DFT results

- Ir1 Nb1 Ta1 (001) (Cmmm): r2SCAN meta-GGA (remark: on the Nb6Ir5 side of (001), next to Nb) r2SCAN CH$_{4}$* dissociation barrier 0.28 eV, transition-state (TS) energy for CH$_{4}$ splitting at the r2SCAN level -0.02 eV
- Cu4 Li1 Th1 (10-10) (P6$_{3}$mc): r2SCAN meta-GGA (remark: on (10−10), C next to Th, H to Cu and Th) r2SCAN CH$_{4}$* dissociation barrier 0.79 eV, CH$_{4}$ dissociation barrier starting from the gas-phase molecule at the r2SCAN level 0.56 eV, transition-state (TS) energy for CH$_{4}$ splitting at the r2SCAN level 0.56 eV